Q: What does r2SCAN + spin-orbit coupling give for electron transport in rhodium silicide (Pnma, No. 62) (remark: The undoped crystal's own electrons and holes change the coefficient by 10 μV/K or more up to 10²¹ per cm³ at 300 K, up to 10²¹ at 600 K and up to 10²¹ at 900 K, and the second set's often at heavier doping and lower temperature too. Those values hang on the overlap, and on giving electrons and holes the same relaxation time. HSE06 gives these bands no gap)?
A: The highest power factor over relaxation time (300 K) is 3.0 ×10¹⁰ W/(m K² s), the highest power factor over relaxation time (600 K) is 5.9 ×10¹⁰ W/(m K² s) and the highest power factor over relaxation time (900 K) is 8.9 ×10¹⁰ W/(m K² s).

Task: estimate the r2SCAN + spin-orbit coupling result for free holes in 1:2 ordered perovskite barium calcium tantalate.
Answer: highest power factor over relaxation time (300 K) 32 ×10¹⁰ W/(m K² s), highest power factor over relaxation time (600 K) 46 ×10¹⁰ W/(m K² s) and highest power factor over relaxation time (900 K) 51 ×10¹⁰ W/(m K² s)

Q: What does HSE06 + spin-orbit coupling give for holes in ZnBeTe2 (P-4m2)?
A: The highest power factor over relaxation time (300 K) is 5.2 ×10¹⁰ W/(m K² s), the highest power factor over relaxation time (600 K) is 17 ×10¹⁰ W/(m K² s) and the highest power factor over relaxation time (900 K) is 32 ×10¹⁰ W/(m K² s).

Task: estimate the r2SCAN + spin-orbit coupling result for holes in Ta2Rh2InSb (I-42d) (remark: The undoped crystal's own electrons and holes change the coefficient by 10 μV/K or more up to 10¹⁹ per cm³ at 900 K, and the second set's often at heavier doping and lower temperature too. Those values hang on the gap, and on giving electrons and holes the same relaxation time. HSE06 gives these bands a gap of 1.21 eV).
Answer: highest power factor over relaxation time (300 K) 7.2 ×10¹⁰ W/(m K² s), highest power factor over relaxation time (600 K) 20 ×10¹⁰ W/(m K² s) and highest power factor over relaxation time (900 K) 35 ×10¹⁰ W/(m K² s)

Task: estimate the r2SCAN + spin-orbit coupling result for free holes in YCN2F (P2_1/m, No. 11).
Answer: highest power factor over relaxation time (300 K) 11 ×10¹⁰ W/(m K² s), highest power factor over relaxation time (600 K) 33 ×10¹⁰ W/(m K² s) and highest power factor over relaxation time (900 K) 51 ×10¹⁰ W/(m K² s)

Q: What does r2SCAN + spin-orbit coupling give for free holes in ZnCd3S4 (P-43m, No. 215)?
A: The highest power factor over relaxation time (300 K) is 18 ×10¹⁰ W/(m K² s), the highest power factor over relaxation time (600 K) is 50 ×10¹⁰ W/(m K² s) and the highest power factor over relaxation time (900 K) is 84 ×10¹⁰ W/(m K² s).

Q: What does HSE06 + spin-orbit coupling give for electrons in C2H3CuN4 (P21/c)?
A: The highest power factor over relaxation time (300 K) is 9.5 ×10¹⁰ W/(m K² s), the highest power factor over relaxation time (600 K) is 18 ×10¹⁰ W/(m K² s) and the highest power factor over relaxation time (900 K) is 25 ×10¹⁰ W/(m K² s).

Task: estimate the r2SCAN + spin-orbit coupling result for electron transport in Zr3O3N2 (Cm, No. 8).
Answer: highest power factor over relaxation time (with a coefficient of at least 100 microvolt per K, 300 K) 9.6 ×10¹⁰ W/(m K² s)